Crystal & Space group & Theory & Result \\
\hline
HfTiRuRh & P4mm & r²SCAN & Hf 5d PDOS per atom integrated over occupied states 2.9; centroid of the occupied Hf 5d PDOS (E$_F$ = 0) -3.45 eV; Ti 3d PDOS per atom integrated over occupied states 2.7; centroid of the occupied Ti 3d PDOS (E$_F$ = 0) -2.88 eV; Ru 4d PDOS per atom integrated over occupied states 7.4; centroid of the occupied Ru 4d PDOS (E$_F$ = 0) -3.24 eV \\
Sc3Hf2In3 & Immm & r²SCAN & Sc 3d PDOS per atom integrated over occupied states 1.8; centroid of the occupied Sc 3d PDOS (E$_F$ = 0) -1.41 eV; Hf 5d PDOS per atom integrated over occupied states 3.0; centroid of the occupied Hf 5d PDOS (E$_F$ = 0) -1.44 eV; In 5s PDOS per atom integrated over occupied states 1.2; centroid of the occupied In 5s PDOS (E$_F$ = 0) -6.00 eV \\